Computed values

Crystal	System	Functional	Remark	s-orbital spin population in the atom's PAW sphere [electrons]	Atomic p spin population (PAW sphere) [electrons]	Atomic d spin population ρd within the PAW radius [electrons]
InGaZnO4 quenched into the amorphous state at 270 K ps⁻¹	In atom (neighbours O at 2.07, 2.09, 2.09 and 2.10 Å; nearest metal Ga at 3.17 Å; 2.27 Å from the defect) at an O vacancy (charge +1; the missing O was bonded to 2 In and 1 Ga; nearest metals Ga at 2.0 Å, In at 2.3 Å, In at 2.6 Å, Zn at 2.8 Å and In at 3.1 Å)	HSE06 on r2SCAN geometries	a learned potential made the glass; this form is never the stable one in HSE06	0.036	0.035	0.009